amorphous 2:2:1 indium-gallium-zinc oxide, O atom (bonded to 1 Ga and 2 Zn at 1.84 to 1.92 Å), pristine structure from quench run 8 by r2SCAN with semicore states (remark: such values missed their lab check; a learned potential made the glass) -> quadrupole coupling C_Q of ¹⁷O 4.66 MHz
bare a-InGaZnO₄ surface, Ta atom (in C10H30N5Ta; bonded to 5 N, and to O of the surface) of reacted Ta(NMe2)5 (split into C8H24N4Ta (on Ga and O) and C2H6N (on Ga)), surface concentration Γ = 0.86 nm⁻² by r2SCAN ΔSCF on r2SCAN+rVV10 geometries (remark: not checked against measurements; one small patch, and a learned potential made the glass; other products may be lower; less sure for a transition metal in a compound) -> core-level Ta 4f7/2 binding-energy shift (relative to Ta bonded to 5 N in gaseous Ta(NMe2)5) 1.48 eV, initial-state part of the Ta 4f7/2 shift (relative to Ta bonded to 5 N in gaseous Ta(NMe2)5) 2.26 eV, final-state (screening) part of the Ta 4f7/2 shift (relative to Ta bonded to 5 N in gaseous Ta(NMe2)5) -0.78 eV